stannite Cu2ZnSiTe4
functional: r²SCAN+rVV10
ρ_calc: 5.79 g/cm3
signed distance to the hull of all other phases (positive above): 11 meV per atom
energy of cohesion: 3.29 eV per atom
measured: density = 5.77 g/cm³ (stannite, 300 K, X-ray)